{"compound": "bare tungsten(110)", "system": "reaction MoCl5 → MoCl4* + Cl* at a full inhibitor layer of imidazole (bound by imidazole → C3H3N2* + ½ H2; 6.1 per nm²), less one molecule per cell,, 1.48 nm² cell, gas at 10 Pa", "method": "transition-state theory on optB88-vdW//r²SCAN+rVV10", "remark": "not checked against measurements; each molecule is taken to wait as the bound ion; the adsorbed precursor is ionized, so this holds only at about one per cell; the inhibitors move aside, over an unknown barrier; with estimated vibrations", "log₁₀ of the forward reaction rate per surface site (s⁻¹) at 400 °C, back reaction ignored": 4.1}
{"compound": "bare ruthenium(0001)", "system": "reaction Ru(tmm)(CO)3 → Ru(tmm)(CO)2* + CO* (Ru(tmm)(CO)3 = tricarbonyl(trimethylenemethane)ruthenium) at a full inhibitor layer of phenylphosphonic acid (bound by PhPO3H2 → PC6H6O3* + ½ H2; 1.9 per nm²), less one molecule per cell,, 1.57 nm² cell, gas at 10 Pa", "method": "transition-state theory on optB88-vdW//r²SCAN+rVV10", "remark": "not checked against measurements; from a constrained structure, not a true saddle; no saddle was found; with estimated vibrations", "log₁₀ of the forward reaction rate per surface site (s⁻¹) at 250 °C, back reaction ignored": 4.2}
{"compound": "bare TiN(100)", "system": "reaction [C4H10N]* + MoCl5 → Cl* + [C4H10N]MoCl4* at a full inhibitor layer of butylamine (bound by BuNH2 → C4H10N* + ½ H2; 5.6 per nm²), less one molecule per cell,, 1.78 nm² cell, gas at 10 Pa", "method": "transition-state theory on optB88-vdW//r²SCAN+rVV10", "remark": "not checked against measurements; from a constrained structure, not a true saddle; no saddle was found; with estimated vibrations", "log₁₀ of the forward reaction rate per surface site (s⁻¹) at 400 °C, back reaction ignored": 4.1}
{"compound": "bare molybdenum(110)", "system": "reaction MoO2Cl2 → MoO2Cl* + Cl* at a full inhibitor layer of benzoic acid (bound by PhCOOH → C7H5O2* + ½ H2; 2.0 per nm²), less one molecule per cell,, 1.54 nm² cell, gas at 10 Pa", "method": "transition-state theory on rev-vdW-DF2//r²SCAN+rVV10", "remark": "not checked against measurements; with estimated vibrations", "log₁₀ of the forward reaction rate per surface site (s⁻¹) at 400 °C, back reaction ignored": 4.2}
{"compound": "wurtzite-structure (B4) CoO(0001) with 5.7 bridging OH per nm², standing in for the native oxide of cobalt", "system": "reaction HfCl4 → HfCl3* + Cl* at a full inhibitor layer of butylphosphonic acid (bound by BuPO3H2 → PC4H10O3* + H*; 2.8 per nm²), less one molecule per cell,, 1.40 nm² cell, gas at 10 Pa", "method": "transition-state theory on r²SCAN+rVV10", "remark": "not checked against measurements; from a constrained structure, not a true saddle; no saddle was found; with estimated vibrations", "log₁₀ of the forward reaction rate per surface site (s⁻¹) at 250 °C, back reaction ignored": 4.1}
{"compound": "bare TaN(100), cubic phase, distorted", "system": "reaction MoCl5 → MoCl4* + Cl*, 1.54 nm² cell, gas at 10 Pa", "method": "transition-state theory on rev-vdW-DF2//r²SCAN+rVV10", "remark": "this method missed its lab check on sticking probabilities; a structure isn't fully relaxed; from a constrained structure, not a true saddle; includes a rearrangement of the surface; its electronic state is in doubt; the ideal slab's distortion is peculiar to this cell; with estimated vibrations", "log₁₀ of the forward reaction rate per surface site (s⁻¹) at 250 °C, back reaction ignored": 4.1}
{"compound": "amorphous HfO2 with 6.7 F per nm²", "system": "reaction HfCp(NMe2)3 → Hf(C5H5)(NMe2)2* + NMe2* (HfCp(NMe2)3 = (cyclopentadienyl)tris(dimethylamido)hafnium), 1.19 nm² cell, gas at 10 Pa", "method": "transition-state theory on ωB97M-V//r²SCAN+rVV10", "remark": "r2SCAN+rVV10 missed its lab check on sticking probabilities; a higher saddle may lie on the way; no saddle was found; one patch of a glass that a learned potential made; the slab has a lower form", "log₁₀ of the forward reaction rate per surface site (s⁻¹) at 250 °C, back reaction ignored": 4.1}
{"compound": "bare Co(0001)", "system": "reaction HfCl4 → HfCl3* + Cl* at a full inhibitor layer of trimethoxy(propyl)silane (bound by Si(nPr)(OMe)3 → SiC6H15O3* + ½ H2; 1.4 per nm²), 1.47 nm² cell, gas at 10 Pa", "method": "transition-state theory on rev-vdW-DF2//r²SCAN+rVV10", "remark": "not checked against measurements; a higher saddle may lie on the way; no saddle was found; the products lie above the transition state; with estimated vibrations", "log₁₀ of the forward reaction rate per surface site (s⁻¹) at 250 °C, back reaction ignored": 4.1}
{"compound": "bare copper(111)", "system": "reaction Mo(PhEt)2 → MoC8H10* + C8H10* (Mo(PhEt)2 = bis(ethylbenzene)molybdenum), 1.48 nm² cell, gas at 10 Pa", "method": "transition-state theory on optB88-vdW//r²SCAN+rVV10", "remark": "r2SCAN+rVV10 missed its lab check on sticking probabilities; a structure isn't fully relaxed; crowded by its periodic images; the adsorbed molecule is an ion; the path was followed in a higher electronic state; the saddle may be that of another motion; with estimated vibrations", "log₁₀ of the forward reaction rate per surface site (s⁻¹) at 250 °C, back reaction ignored": -1.9}
{"compound": "a-Ta₂O₅ with an OH site density of 4.7 sites/nm²", "system": "reaction MoCl5 → MoCl4* + Cl* at a full inhibitor layer of acetylacetone (enol) (bound by Hacac + OH* → C5H7O2* + H2O; 3.1 per nm²), 1.27 nm² cell, gas at 10 Pa", "method": "transition-state theory on rev-vdW-DF2//r²SCAN+rVV10", "remark": "not checked against measurements; from a constrained structure, not a true saddle; one patch of a glass that a learned potential made; other bonds change too; the slab has a lower form; with estimated vibrations", "log₁₀ of the forward reaction rate per surface site (s⁻¹) at 400 °C, back reaction ignored": 1.1}